DFT results

compound & case & method & remark & energy of the heaped or upright form less the flat-lying form [eV] \\
\hline
a 3-atom Ni cluster on monolayer MoSe2 & unreacted with the surface & r²SCAN+rVV10 & this method missed its lab check; rests on an intact structure that is metastable against reacting with the surface & 0.47 \\
Ag_3 adsorbed on NH-for-N substituted TiN(111) (the next N layer fully replaced by NH) & prior to any reaction with the substrate & DFT (PBEsol) & the same calculation in r2SCAN+rVV10 missed its lab check; an idealized termination & -0.42 \\